Computed values

[r2SCAN on HSE06 geometries] polar orthorhombic hafnia (Pca21, #29), complex formed by an aluminum dopant on a hafnium site and an oxygen vacancy defect (AlHf–VO), charge +2, spin 1/2, on the O site with 4 Hf at a mean 2.18 Å, about C1 symmetry, nucleus: Hf with 7 O at 2.01 to 2.32 Å, 2.32 Å from the atom with the most spin (remark: the electron may be partly the host's own; the isotropic part lacks core polarization): isotropic component of the ¹⁷⁷Hf hyperfine tensor = -6.81 MHz, ¹⁷⁷Hf dipolar HFC A_dip (A∥ = A_iso + 2A_dip) = 0.31 MHz